First-principles data

Within rev-vdW-DF2, the band of the N-C stretch of CH3 bonded to N (mixed with the N-C stretch of CH2 bonded to C and N; the higher in wavenumber of 2 such; one mode per cell) at the reacting site before the step (O)2Hf(NEtMe)2* + H2O → (O)2Hf(NEtMe)(OH)* + HNEtMe (earlier: Hf(NEtMe)4 binds at O-H and loses NEtMe as HNEtMe, then the grafted group loses NEtMe as HNEtMe to another O-H) on amorphous SiO2 surface carrying 4.1 × 10¹⁴ OH/cm² (cell covering 1.5 square nanometres) (remark: one small patch, and a learned potential made the glass) is found to have a mean length of the bonds involved in the stretch of 1.455 angstrom.
Within PBEsol on r2SCAN geometries, Au impurity in divanadium nitride in P-31m, trigonal (chemical potentials bounded by the elemental phases or spontaneous vacancy formation, competing compounds not considered) (remark: the same calculation in r2SCAN missed its lab check; this route is in doubt) is found to have an equilibrium activation energy for diffusion by the V vacancy mechanism, relative to its most stable site (V-rich limit) of 5.24 eV and an equilibrium activation energy Q for diffusion via V vacancies in the N-rich limit, measured from its lowest-energy site of 3.55 eV.
Within HSE06 ΔSCF on r2SCAN geometries, an In atom (with a share of the trapped electrons; neighbours O at 2.14, 2.23, 2.23 and 2.54 Å; nearest metal Ga at 2.80 Å; 1.75 Å from the defect) at an O vacancy with one H 2.1 Å away (charge -1; as H on metal; the missing O was bonded to 2 In and 1 Ga; the metals nearest to the vacant site are Ga at 1.5 Å, In at 1.7 Å, In at 2.3 Å, Ga at 3.8 Å and In at 3.9 Å) in amorphous mixed oxide of indium, gallium and zinc in the atomic proportions 2:1:1 (remark: not checked against measurements; a learned potential made the glass; metals trap two of the electrons, and in HSE06 such forms are almost never as stable as charge +1; without the cell's charged background, about 0.2 eV higher per unit of positive charge) is found to have an In 3d core-level binding energy shift relative to the In average in the defect-free film of -0.23 eV.
Within rev-vdW-DF2//r2SCAN+rVV10, the removal of one surface atom as Mo(g) on N-covered Mo(211) at a coverage of 4.1 N atoms/nm², starting from the clean surface (simulation cell with a 0.97 nm² cross-section parallel to the surface) (remark: not checked against measurements; a rebuilt layer, which a real surface needn't reach; an upper bound; r2SCAN+rVV10's magnetism here may be an artefact) is found to have an E_removal (easiest site found, any ligands from the surface) of 7.42 eV.
Within r2SCAN, a Ga atom (bonded to 4 O; to 5 O without the defect; 2.41 Å from the defect) at an O vacancy with one H 2.2 Å away (charge -1; as H on metal; the missing O was bonded to 2 Ga and 1 Zn; the metals nearest to the vacant site are Ga at 1.2 Å, Zn at 1.9 Å, Ga at 2.4 Å, Ga at 2.7 Å and Zn at 3.1 Å) in a-Ga-Zn-O (cation ratio Ga:Zn = 2:1) (remark: not checked against measurements; a learned potential made the glass; metals trap two of the electrons; without the cell's charged background, about 0.2 eV higher per unit of positive charge; with the core hole its sign may differ) is found to have an initial-state Ga 1s core-level binding energy shift relative to the Ga average in the defect-free film of 0.20 eV and a change in the atom's initial-state Ga 1s binding energy on introducing the defect of 0.45 eV.
The band of the rock of CH3 bonded to Si (the highest in wavenumber of 3 such; 3 modes per cell) at the reacting site after the step SiMe3(NMe2) → SiMe3* + NMe2* on uncovered (111) face of silver (cell covering 1.2 square nanometres) was studied in r2SCAN+rVV10 (remark: not checked against measurements; the product may have lower forms), where its IR intensity per cell from the dynamic dipole normal to the surface equals 61 km/mol.
a near-interface oxygen interstitial in Al2O3/4H-SiC(0001) (5.2 Å into the amorphous Al2O3 from interface 2, the C face, (000-1), of 4H-SiC against Al2O3, bonded to 2 Al at charge 0, bonded to 3 Al at charge -2, Fermi level at the VBM of 4H-SiC, against O2 molecules) was studied in HISS (remark: one site in one model; not checked against measurements), where its formation energy of the defect with charge q = -1 equals 1.80 eV.
The band of the antisymmetric C-H stretch of CH3 bonded to Ru and Si (2 modes per cell) at the reacting site after the step SiHMe3 → SiMe3* + H* on uncovered (0001) face of ruthenium (cell covering 1.0 square nanometres) was studied in rev-vdW-DF2 (remark: the product may have lower forms), where its mean length of the bonds involved in the stretch equals 1.103 angstrom.
Carbon atoms randomly occupying nickel lattice sites in Ni2Al3 in P-3m1, trigonal (6.0 defects per 100 lattice sites, i.e. 15% of the Ni sublattice) was studied in LDA on PBEsol geometries (remark: many defects may have changed form on relaxing; a cell changed shape, which a film might not allow), where its Fermi-level DOS per atom equals 0.30 states/(eV atom).
Within ωB97M-V//ωB97X-D3(BJ), the gas-phase protolysis TiI4 + CH3SH → Ti(CH3S)I3 + HI (remark: this method missed its lab check on transition metals' reaction enthalpies) is found to have a molar reaction enthalpy Δ_rH at T = 298 K of 30.8 kJ mol⁻¹, a molar Gibbs energy change on reaction at 100 °C and a pressure of 1 bar of 29.3 kJ mol⁻¹, a molar Gibbs energy change on reaction at 200 °C and a pressure of 1 bar of 29.0 kJ mol⁻¹, a molar Gibbs energy change on reaction at 300 °C and a pressure of 1 bar of 28.6 kJ mol⁻¹ and a molar Gibbs energy change on reaction at 400 °C and a pressure of 1 bar of 28.1 kJ mol⁻¹.
the decomposition of adsorbed SiHF2 to adsorbed SiF2 and adsorbed H on silicon-terminated HfSi(210) (indexed with b < c < a) was studied in rev-vdW-DF2, where its Si–H distance in the transition state, breaking bond equals 2.04 angstrom, its magnitude of the TS imaginary frequency with the slab atoms held fixed equals 726 cm^-1, its q_Bader(ads) at the TS equals -0.74 e and its zero-point energy contribution to the forward activation barrier equals -0.09 eV.
Within HSE06 on r2SCAN+rVV10 geometries, polar orthorhombic HfO2 (space group 29) with a cation-site Ce fraction of 12.5% ((001) epitaxial film, biaxial strain of 0%, alloy modelled by one Hf28Ce4O64 SQS, spatially uniform switching by oxygen transit through the metal planes, via Pbcm) is found to have a calculated E_g (at the transition state) of 3.8 eV.
Within r2SCAN, an In atom (bonded to 5 O; 3.30 Å from the defect) at interstitial H (charge -1; as H on metal; nearest metals In at 1.9 Å, In at 2.0 Å, In at 2.8 Å, In at 3.0 Å and In at 3.3 Å) in amorphous form of In2O3 (remark: not checked against measurements; a learned potential made the glass; usually not the lowest form at this charge; without the cell's charged background, about 0.2 eV higher per unit of positive charge; with the core hole its sign may differ) is found to have an initial-state In 1s core-level binding energy shift relative to the In average in the defect-free film of -0.03 eV and a change in the atom's initial-state In 1s binding energy on introducing the defect of -0.31 eV.
The etch step (*Ge)GeF3 + HF(g) + NH3(g) → *GeH + GeF4(g) + NH3(g) (HF breaking the last Ge-Ge back bond, with NH3 as the proton's relay; once the site has reacted with 2 HF) on H-terminated Ge(111) (one H per surface Ge atom) (computational cell spanning 1.25 nm² in the surface plane) was studied in r2SCAN+rVV10 (remark: the saddle covers only a later part of the step), where its change in zero-point energy from the adsorbed reactant to the transition state equals -0.11 eV and its zero-point energy difference, transition state minus isolated reactants equals 0.04 eV.
Within HSE06, the (Y(Zr) + H(i)) complex in zircon-type ZrSiO4 (most stable geometry for each charge state) (remark: the pair may not be bound; not checked against measurements) is found to have a (0/-2) charge transition level above the VBM at -1.5% hydrostatic volume change of 5.115 eV, a (0/-2) charge transition level above the VBM at +1.5% hydrostatic volume change of 5.075 eV, a (0/-2) charge transition level above the VBM at -2% biaxial strain in the (001) plane of 5.031 eV, a (0/-2) charge transition level above the VBM at +2% biaxial strain in the (001) plane of 5.143 eV, a Fermi level above E_V at which the stable charge state changes between 0 and -2, for the lowest-energy defect orientation at -1% strain under uniaxial stress along [100] of 5.084 eV and a Fermi level above E_V at which the stable charge state changes between 0 and -2, for the lowest-energy defect orientation at +1% strain under uniaxial stress along [100] of 5.114 eV.
Within r2SCAN on HSE06 geometries, the (La(Hf) + N(O)) complex in baddeleyite-type hafnia (charge -1, spin 1/2, on the O site with 4 Hf at a mean 2.20 Å, about C1 symmetry, nucleus: O with 3 Hf at 2.05 to 2.15 Å, 2.79 Å from the atom with the most spin) (remark: this charge is never the stable one) is found to have an eQV_zz/h at the ¹⁷O nucleus of -0.55 MHz and a Voronoi spin population of the atom of 0.036 electrons.
Within HSE06 on r2SCAN geometries, the metal atom (of those within 4 Å) whose 1s level changes most at interstitial H (charge +1) in a-Ga-Zn-O (cation ratio Ga:Zn = 1:2) (remark: such values missed their lab check; a learned potential made the glass; some sites include a lasting rearrangement of the glass) is found to have an average absolute value of e²qQ/h (C_Q) for ⁶⁷Zn at 17 such sites occupied by zinc of 25.7 MHz, a lowest absolute value of C_Q(⁶⁷Zn) across 17 Zn-occupied sites of 8.1 MHz, an upper end of the range of ⁶⁷Zn C_Q magnitudes across 17 sites occupied by zinc of 50.9 MHz and a spread (1 s.d.) in the absolute value of the nuclear quadrupole coupling constant C_Q of ⁶⁷Zn among 17 sites where the atom is zinc of 10.1 MHz.
Within r2SCAN+rVV10, a free-standing (001) slab of tetragonal (P42/nmc) Hf0.5Zr0.5O2 with 6 cation layers (1 HF adsorbed on each side of the slab per 26 Å² cell, Hf and Zr on alternating planes, indexed to a 3.6 × 3.6 × 5.2 Å bulk cell) (remark: not checked against measurements; the film left that phase as it relaxed, and what it became depends on the search; sensitive to the arrangement of H) is found to have a mean bond length of fluorine with 2 cation neighbours on the face of higher vacuum level E_vac of 2.12 angstrom, an average Bader charge of 2-fold cation-coordinated fluorine at the higher-vacuum-level surface of -0.76 e, a mean bond length of oxygen with 2 cation neighbours on the face of higher vacuum level E_vac of 1.98 angstrom, an average Bader charge of 2-fold cation-coordinated oxygen at the higher-vacuum-level surface of -1.22 e, a mean bond length of oxygen with 3 cation neighbours on the face of higher vacuum level E_vac of 2.09 angstrom and an average Bader charge of 3-fold cation-coordinated oxygen at the higher-vacuum-level surface of -1.32 e.
Within DD-r2SCAN, the Co(La) defect in hexagonal lanthana (total magnetic moment 4 μB for q = 0 and 3 μB for q = -1) (remark: such values missed their lab check) is found to have a reorganization energy in charge state 0, from the optimized geometry of charge state -1 of 1.34 eV, a Huang–Rhys factor S for relaxation in charge state 0 from the geometry of charge state -1 of 29, an energy of the effective phonon mode at charge 0, 1D configuration coordinate for the 0/-1 transition of 43 meV, a reorganization energy in charge state -1, from the optimized geometry of charge state 0 of 1.32 eV, a Huang–Rhys factor S for relaxation in charge state -1 from the geometry of charge state 0 of 32 and an energy of the effective phonon mode at charge -1, 1D configuration coordinate for the 0/-1 transition of 38 meV.
A surface Pd atom (bonded to 9 Pd, and to Cl of the adsorbate; 0.1 Å above the adsorbate-free surface's top heavy atom; one of 7 alike) beside the adsorbed product of the step MoCl5 → MoCl4* + Cl* on uncovered (111) face of palladium (coverage 0.95 × 10¹⁴ cm⁻²) was studied in r2SCAN on r2SCAN+rVV10 geometries (remark: may be in another magnetic state; the product may have lower forms), where its Bader charge on Pd in the ground state equals 0.08 e, its q_Bader(Pd) with the core hole (hole charge included) equals 0.25 e and its peak-to-peak variation of the initial-state palladium 3d5/2 shift among like atoms equals 0.16 eV.
The reaction F* + SiMe3* → SiMe3F (ligand's removal by a reducing agent's fragment; following SiMe3F → SiMe3* + F*; the grafted Si is bonded to one Pt of the surface) on unpassivated Pt(111) surface (cell cross-section 1.07 nm² parallel to the surface) was studied in r2SCAN+rVV10 (remark: not checked against measurements; its electronic state is in doubt), where its ΔE‡ equals 0.49 eV, its reverse barrier from the adsorbed products equals 1.33 eV and its energetic span δE, max(E_j − E_i) with state j after state i, desorption included equals 0.60 eV.
the reaction CoH(PF3)4(g) + 2 SiHCl3(g) + 3/2 H2(g) → CoSi2(s) + 4 PF3(g) + 6 HCl(g) was studied in ωB97M-V with measured sublimation enthalpies and rev-vdW-DF2's formation energy of the solid (remark: this method missed its lab check), where its enthalpy change of the reaction at 298 K equals 3.97 eV.
the P impurity in a Σ7 [-111](321) symmetric tilt boundary of FCC Cu (replacing Cu, 4.18 solute atoms per nm²) was studied in PBEsol + Landauer transport (remark: the same calculation in r2SCAN missed its lab check on pure metals' clean boundaries; may not be converged), where its ΔRA relative to the clean boundary equals 0.342 fΩ m², its RA product equals 0.497 fΩ m², its mean electron reflectivity equals 36.3 % and its specific Landauer conductance (per unit area) equals 0.7293 ×10¹⁵ S/m².
Within r2SCAN+rVV10, one H2O molecule in amorphous GeO2 network (site of lowest insertion energy in one supercell, nearest atom of the unperturbed glass 2.51 Å from its center, tightest contact H–O 1.62 Å, thermal motion neglected) (remark: a learned potential made the glass) is found to have a Bader charge q_mol of the molecule of 0.08 e, a longest intramolecular bond length of 0.998 angstrom, a greatest distance moved by any atom of the glass of 0.44 angstrom and an E_strain (glass) of 0.68 eV.
Within PBEsol on r2SCAN geometries, Pd(i) diffusion in molybdenum disilicide in I4/mmm, tetragonal (remark: not checked against measurements; may not be converged with the cell's size) is found to have a formation energy of the highest transition state for Pd migration, referenced to bulk Pd of 7.06 eV.
Within r2SCAN+rVV10, the reaction NH3(g) → NH2* + H* (dissociative adsorption; NH2 goes to the Ge atom and H to the Sn atom) at neighbouring atoms of two dimers in one row (bare Ge and bare Sn) on unpassivated, adsorbate-free Ge(001) surface, 2×1 (cell cross-section 2.56 nm² parallel to the surface) is found to have a d(N–Ge) at the TS (bond formed) of 1.93 angstrom, a d(H–Sn) at the TS (bond formed) of 1.85 angstrom, a transition-state interatomic distance of the N–H bond broken in the reaction of 1.76 angstrom and a lower bound on the imaginary vibrational wavenumber of the transition state of 799 cm^-1.
the gas-phase abstraction Ni(EtCp)2 + F → Ni(cyclo[C(CHCH3)CHCHCHCH])(EtCp) + HF was studied in transition-state theory with Eckart tunneling on PBE0-D3(BJ)//ωB97X-D3(BJ) (remark: not checked against measurements; in ωB97M-V at 300 °C it's limited by collisions, so only an upper bound; overstated, as the saddle lies below the reactants), where its log₁₀ of the rate coefficient in cm³ molecule⁻¹ s⁻¹ at 100 °C in the high-pressure limit equals -9.3, its log₁₀ of the rate coefficient in cm³ molecule⁻¹ s⁻¹ at 200 °C in the high-pressure limit equals -9.2, its log₁₀ of the rate coefficient in cm³ molecule⁻¹ s⁻¹ at 300 °C in the high-pressure limit equals -9.2 and its log₁₀ of the rate coefficient in cm³ molecule⁻¹ s⁻¹ at 400 °C in the high-pressure limit equals -9.2.
Within rev-vdW-DF2, H loss from cyclic C(CHCH2)CCCHCH* to cyclic C(CHCH)CCCHCH* and adsorbed H on Al-terminated NiAl(100) (remark: not checked against measurements) is found to have a reaction energy for separately adsorbed reactants and products of -0.18 eV.
the reactant complex of the gas-phase oxidative addition Mo(C6H6)(CO)2 + HCl → MoH(C6H6)Cl(CO)2 (singlet) was studied in ωB97M-V//ωB97X-D3(BJ) (remark: not checked against measurements), where its enthalpy minus the summed enthalpies of the isolated reactants, all at 298 K equals -55.9 kJ mol⁻¹.
Within PBEsol on HSE06 geometries, interstitial H (charge +1; 1.3 Å into the amorphous SiO2 from the interface; nearest its centre are H at 0.0 Å, O at 1.0 Å and O at 1.6 Å) in a stack of 4H-SiC(1-100)/SiO2 interface structure (remark: atoms' shifts narrowly missed their lab check; one small model of the interface) is found to have a change in initial-state Si 2p binding energy caused by the defect at one atom 2.7 Å from its centre of 0.78 eV, a defect-induced ΔE_B(Si 2p) (initial state, averaged over 2 atoms 3.0 Å from the defect center) of 0.68 eV, a defect-induced ΔE_B(C 1s) (initial state, averaged over 2 atoms 3.1 Å from the defect center) of 0.57 eV, an average initial-state O 1s BE shift due to the defect for the 2 atoms in the lower-valued of 2 groups 3.1 Å from its center of 0.62 eV, a defect-induced chemical shift of the oxygen 1s binding energy (initial state, one atom, higher-valued of 2 environments at 3.1 Å from the defect centre) of 0.93 eV and a change in initial-state O 1s binding energy caused by the defect at one atom 3.5 Å from its centre of 0.51 eV.
Within r2SCAN+rVV10, Cl2 adsorbed on amorphous Al2O3 with 7.2 F per nm² (coverage 0.90 per nm², intact) (remark: one small patch, and a learned potential made the glass; the surface is metastable, as it has a lower form) is found to have a q_ads (Bader, net) of 0.01 e and a shift in the local vacuum level above the surface upon adsorption of -0.28 eV.
Within r2SCAN-D4//ωB97X-D3(BJ), gas-phase ligand exchange between B(CH3)3 and SiH3N(CH3)2 to give B(CH3)2(N(CH3)2) and SiH3CH3 (remark: not checked against measurements) is found to have a molar reaction enthalpy Δ_rH at T = 298 K of -80.0 kJ mol⁻¹.